Simulation summary

compound  theory  remark  migration barrier of the Ru vacancy [eV]  migration barrier of the Ru self-interstitial [eV]
volume self-diffusion in ruthenium  r²SCAN  this method missed its lab check  2.38  0.17